Computed values

At the GLLB-SC level, NiAs-type MgTe (P63/mmc) (+1% uniaxial strain along [1-100]) shows an effective mass of electrons of 0.32 m0.
At the AM05 level, caesium lead triiodide (Cmcm, #63) (at the lattice parameters of TlPbI3) shows an effective mass of electrons of 0.43 m0.
According to rev-vdW-DF2, LuMn2Sn2 (I4/mmm, #139) (-4.5% (100) biaxial strain) (remark: not the ground state) has an average DOS within approximately ±0.2 eV of the Fermi level of 1.093 states/eV per atom and a largest atomic spin magnetic moment of 2.778 Bohr magnetons.
According to r2SCAN meta-GGA, a sheet of Si5P (on the lattice of As5P) (remark: doubtful: it relaxed to a cell whose proportions differ from the given one's by over 8%) has an average DOS within approximately ±0.2 eV of the Fermi level of 0.244 states/eV per atom.